First-principles data

## YSc4GaN6 (space group Cm)
SevenNet-0+D3(BJ) (machine-learned potential) results
formation energy: -1.7 eV per atom

## ZrSnO4 (space group Pmn21)
PBE results
remark: doubtful
formation energy: -2.5 eV per atom

## Mg2ZnO3 (space group P-3m1)
SevenNet-0 (machine-learned potential) results
formation energy: -2.3 eV per atom

## Mg2AsCl (space group R3m)
PBE+D3(BJ) results
formation energy: -0.8 eV per atom